At the HSE06 ΔSCF level, an O atom (bonded to 1 H at 0.98 Å, 1 Zn at 1.95 Å and 1 In at 2.15 Å; bonded to the added H; 1.5 Å into the amorphous In3GaZn2O8 from the interface) at an O vacancy with added 2 H (charge +3; spin moment 1 μB; 1.9 Å into the amorphous In3GaZn2O8 from the interface) in a stack of Al2O3 on In3GaZn2O8 (both amorphous) (remark: atoms' shifts narrowly missed their lab check; one small model of the interface; the mean of any spin-split line; includes a wider rearrangement of the stack; the passivant doesn't stay bonded at the defect) shows an O 1s chemical shift relative to the same atom in the absence of the defect of 2.37 eV.